Simulation summary

formula & symmetry & theory & compression modulus [GPa] \\
\hline
HfScNi4Si4 & Cmmm, #65 & GGA-PBEsol & 174 \\
Cs2CoS2F & P-3m1 & SOGGA11 & 26 \\
MgHfGa2 & P4/mmm & GGA-PBEsol & 96 \\
Ga4B2As3Sb3 & P3m1 & GGA-PBEsol & 66 \\
ZnIn2SnP4 & I-42m, #121 & GGA-PBEsol & 70 \\
In6PSb3As2 & C2, #5 & PET-MAD-S 1.6 (machine-learned potential) & 50 \\
Lu2Pt2Al & Immm, #71 & SevenNet-l3i5 (machine-learned potential) & 117 \\
CuAu2Zn & I-4m2, #119 & GGA-PBEsol & 157 \\